DFT results

formula & case & functional & remark & integrated spin magnetization in the atom's Voronoi volume [electrons] & l = 0 projected spin population in the atom's PAW sphere [electrons] & atomic p spin population ρp (PAW sphere) [electrons] & d-projected spin magnetization within the atom's PAW sphere [electrons] \\
\hline
rutile (TiO₂) & point defect Co_Ti, charge +2, spin 3/2, about Cs symmetry, nucleus: Co with 6 O at 1.81 to 1.91 Å, part of the defect, 1.83 Å from the atom with the most spin & HSE06 & a lower, rearranged state exists & 0.317 & -0.008 & -0.017 & 0.311 \\